When rock-salt TiN (Fm-3m) (+0.5% biaxial strain in the (001) plane) is calculated with r2SCAN, the basal-plane resistivity due to electron-phonon scattering at 300 K is 17.99 uOhm cm, the ρph(300 K) along c is 16.39 uOhm cm, the electron-phonon coupling constant λ is 0.777 and the mean free path of electrons at 300 K is 3.604 nm. Experimentally, unstrained TiN (fcc, Fm-3m) has a resistivity of 21.7 μΩ cm (293 K). Experimentally, unstrained TiN (rock-salt, Fm-3m) has a resistivity of 25 μΩ cm. When LaPt2Sn (R-3m) is calculated with r2SCAN, the basal-plane resistivity due to electron-phonon scattering at 300 K is 14.57 uOhm cm, the ρph(300 K) along c is 55.30 uOhm cm, the electron-phonon coupling constant λ is 0.544 and the mean free path of electrons at 300 K is 7.397 nm. We ran r2SCAN on Sc4P3Se (I4/mmm) and found that its basal-plane resistivity due to electron-phonon scattering at 300 K is 14.45 uOhm cm, its ρph(300 K) along c is 16.19 uOhm cm, its electron-phonon coupling constant λ is 0.177 and its mean free path of electrons at 300 K is 15.44 nm. When Zn3Au (P6_3/mmc, #194) is calculated with PBEsol, the basal-plane resistivity due to electron-phonon scattering at 300 K is 5.988 uOhm cm, the ρph(300 K) along c is 5.797 uOhm cm, the electron-phonon coupling constant λ is 0.355 and the mean free path of electrons at 300 K is 16.12 nm. We ran PBEsol on ordered W0.25Mo0.75N (P3m1, #156) (remark: doubtful) and found that its basal-plane resistivity due to electron-phonon scattering at 300 K is 82.76 uOhm cm, its ρph(300 K) along c is 53.62 uOhm cm, its electron-phonon coupling constant λ is 1.641 and its mean free path of electrons at 300 K is 1.391 nm. When Ni2TaSi2 (I4/mmm, #139) is calculated with r2SCAN, the basal-plane resistivity due to electron-phonon scattering at 300 K is 28.80 uOhm cm, the ρph(300 K) along c is 20.71 uOhm cm, the electron-phonon coupling constant λ is 0.349 and the mean free path of electrons at 300 K is 5.879 nm. We ran r2SCAN on Mo2LaSi2C (P4/mmm, #123) and found that its basal-plane resistivity due to electron-phonon scattering at 300 K is 49.71 uOhm cm, its ρph(300 K) along c is 55.10 uOhm cm, its electron-phonon coupling constant λ is 0.644 and its mean free path of electrons at 300 K is 3.648 nm. When MgPt2Ga (I4/mmm) is calculated with r2SCAN, the basal-plane resistivity due to electron-phonon scattering at 300 K is 8.252 uOhm cm, the ρph(300 K) along c is 3.462 uOhm cm, the electron-phonon coupling constant λ is 0.246 and the mean free path of electrons at 300 K is 25.84 nm.